Simulation summary

a single Sb adatom at a close-packed step of Mo(110) | transition-state theory on r2SCAN+rVV10 (remark: this method missed its lab check on barriers; the slab's magnetism may be an artefact) | hop frequency per pathway on the terrace at 25 °C 35 s⁻¹ | hop frequency per pathway on the terrace at 100 °C 5000 s⁻¹ | hop frequency per pathway on the terrace at 250 °C 1.4e+06 s⁻¹ | hop frequency per pathway on the terrace at 400 °C 3.3e+07 s⁻¹